Relaxed structures from a DFT study of the gas-phase abstraction Rh(acac)3 + CH3 → Rh(CH3C(O)CHC(CH2)O)(acac)2 + CH4; acac: acetylacetonate

They can include metastable forms and fragments. Learned potentials proposed many of the starting structures.

The reactants' complex (16 C, 24 H, 6 O and 1 Rh atoms, doublet), relaxed in ωB97X-D3(BJ):
47
pbc="F F F"
Rh 0.374 -0.05 -0.121
C 1.626 2.606 -3.205
H 2.537 3.203 -3.344
H 1.508 1.911 -4.05
H 0.749 3.27 -3.2
C 1.643 1.815 -1.918
O 0.619 1.085 -1.744
C 2.741 1.943 -1.048
H 3.539 2.617 -1.359
C 2.911 1.285 0.183
C 4.164 1.539 0.988
H 3.88 1.905 1.986
H 4.695 0.585 1.128
H 4.833 2.264 0.507
O 2.105 0.468 0.724
C -1.548 2.772 2.426
H -1.707 2.783 3.513
H -0.914 3.618 2.128
H -2.522 2.885 1.923
C -0.925 1.482 1.952
O -0.482 1.523 0.762
C -0.912 0.37 2.813
H -1.33 0.516 3.809
C -0.439 -0.918 2.507
C -0.536 -2.007 3.548
H -0.994 -1.657 4.482
H -1.127 -2.841 3.139
H 0.474 -2.392 3.756
O 0.081 -1.294 1.411
C 1.661 -3.456 -2.329
H 1.126 -4.173 -2.966
H 2.15 -3.993 -1.503
H 2.452 -2.962 -2.914
C 0.746 -2.402 -1.75
O 1.341 -1.531 -1.044
C -0.633 -2.465 -2.022
H -0.973 -3.287 -2.652
C -1.613 -1.565 -1.571
C -3.051 -1.767 -1.983
H -3.683 -1.796 -1.082
H -3.374 -0.9 -2.58
H -3.196 -2.685 -2.567
O -1.424 -0.55 -0.83
C -4.143 0.563 1.021
H -5.059 0.989 0.607
H -4.115 0.26 2.071
H -3.256 0.433 0.395
